- rearranged form of amorphous Al2O3 with F, one impact of a neutral 25 eV Ar atom, incident along the normal, on a line that passes 0.41 Å from Al 1.6 Å below the top and 1.94 Å from O 0.8 Å below the top, slab at 0 K, depths below the host's highest atom, negative above it: r2SCAN molecular dynamics (remark: one trajectory, not a mean; a learned potential made the glass) kinetic energy carried by the projectile 55.7 fs into the trajectory 1.36 eV, kinetic energy carried by the projectile 80.2 fs into the trajectory 1.45 eV, kinetic energy carried by the projectile 103.1 fs into the trajectory 1.48 eV, kinetic energy carried by the projectile 126.6 fs into the trajectory 1.52 eV, kinetic energy carried by the projectile 174.5 fs into the trajectory 1.53 eV, kinetic energy carried by the projectile 198.5 fs into the trajectory 1.53 eV
- initially clean Si(100)-p(2×2) buckled-dimer surface with Cl at a coverage of 10.2 × 10¹⁴ cm⁻², one impact of a neutral 25 eV Kr atom, polar angle 0°, aim 0.1 Å from highest Si, trajectory clearing Cl at 1.0 Å above the top by 1.85 Å and Si at the top by 0.10 Å, T_slab = 0 K, depth origin at the host's highest atom, positive downward: r2SCAN molecular dynamics (remark: one trajectory, not a mean) kinetic energy carried by the projectile 77.1 fs into the trajectory 0.11 eV, kinetic energy carried by the projectile 119.1 fs into the trajectory 0.20 eV, kinetic energy carried by the projectile 245.1 fs into the trajectory 0.22 eV, kinetic energy carried by the projectile 371.1 fs into the trajectory 0.39 eV, kinetic energy carried by the projectile 497.1 fs into the trajectory 0.89 eV, kinetic energy carried by the projectile 623.1 fs into the trajectory 0.91 eV
- amorphous SiO2 with 1.4 free OH per nm², one impact of a neutral 50 eV Ar atom, incident at 55° from the normal, on a line that passes 1.36 Å from O 3.6 Å below the top and 1.60 Å from O 4.2 Å below the top, slab at 0 K, at the moment of the greatest force on the projectile: r2SCAN molecular dynamics (remark: the total energy wasn't well conserved; one trajectory, not a mean; a learned potential made the glass) instantaneous projectile kinetic energy 16.48 eV
- surface-chlorinated monoclinic HfO2(-111), Cl coverage 2.3 terminal + 6.9 bridging per nm², one impact of a neutral 25 eV Ar atom, θ_i = 0°, aim point 0.1 Å off the centre of the largest gap between the top atoms, impact parameters 0.14 Å to O (0.6 Å below the top) and 1.89 Å to Hf (0.1 Å below the top), T = 0 K, depth zero at the host's topmost atom and positive inward: r2SCAN molecular dynamics (remark: the total energy wasn't well conserved; one trajectory, not a mean) kinetic energy carried by the projectile 1.2 fs into the trajectory 25.02 eV, kinetic energy carried by the projectile 7.1 fs into the trajectory 24.96 eV, kinetic energy carried by the projectile 13 fs into the trajectory 24.54 eV, kinetic energy carried by the projectile 19.1 fs into the trajectory 23.09 eV, kinetic energy carried by the projectile 25.4 fs into the trajectory 20.33 eV, kinetic energy carried by the projectile 32.1 fs into the trajectory 16.94 eV